Computed values

| Compound | Case | Functional | Remark | C Bader charge (ground state) [e] | Bader charge on core-ionised C, counting the hole's positive charge [e] | Increase in the adsorbate's Bader electron population with the core hole (an overestimate of the charge transfer) |
|---|---|---|---|---|---|---|
| hydroxylated m-HfO<sub>2</sub>(-111) with terminal and bridging OH coverages of 2.3 and 2.3 nm⁻² | C atom (in C2H6GaO; bonded to 3 H and C) of the adsorbed product of the step O-GaEt2* + H2O → O-GaEt(OH)* + C2H6 (earlier: GaEt3 binds at O-H and loses Et as C2H6), θ = 0.76 nm⁻² | r2SCAN on r2SCAN+rVV10 geometries | the product may have lower forms | 0.06 | -1.07 | 0.12 |
| bare amorphous Al2O3 | C atom (bonded to 2 H, C and Zn) of intact adsorbed ZnEt2, coverage 0.90 per nm² | r2SCAN on r2SCAN+rVV10 geometries | one small patch, and a learned potential made the glass; at best metastable, as a reacted form is lower; a bond of the surface opens | -0.31 | -1.15 | 0.13 |
| silylated SiO<sub>2</sub> (α-cristobalite, (101) face) with 2.4 –OSi(CH₃)₃ and 2.4 residual OH per nm² | C atom (in CH2; bonded to 2 H, and to C and Si of the surface) of reacted CH2 (turned into C2H5 (with CH3 from the slab, on Si)), θ = 0.61 nm⁻² | r2SCAN on r2SCAN+rVV10 geometries | one of several forms of this termination; other products may be lower | -0.66 | -1.35 | 0.73 |